{"compound": "Ti2Bi", "space_group": "I4/mmm", "method": "r2SCAN+rVV10", "crystallographic density Dx [g/cm³]": 8.26, "energy relative to the most stable decomposition products [meV atom⁻¹]": 21, "cohesive energy [eV atom⁻¹]": 4.37, "electronic density of states at the Fermi level N(EF) [per eV per atom]": 0.48}
{"compound": "NiAs-type scandium monotelluride", "method": "r²SCAN", "crystallographic density Dx [g/cm³]": 5.57, "energy relative to the most stable decomposition products [meV atom⁻¹]": -12, "cohesive energy [eV atom⁻¹]": 4.48, "electronic density of states at the Fermi level N(EF) [per eV per atom]": 0.69, "lab value": "density 5.65 g/cm³ (hexagonal, 298 K)"}
{"compound": "alpha-barium aluminum pentafluoride", "method": "r²SCAN", "crystallographic density Dx [g/cm³]": 4.59, "energy relative to the most stable decomposition products [meV atom⁻¹]": -6, "cohesive energy [eV atom⁻¹]": 5.50, "lab value": "density 4.53 g/cm³ (α, orthorhombic, powder)"}
{"compound": "Cd3BeS4", "space_group": "Pmn21", "method": "r²SCAN", "crystallographic density Dx [g/cm³]": 4.47, "energy relative to the most stable decomposition products [meV atom⁻¹]": 23, "cohesive energy [eV atom⁻¹]": 3.23}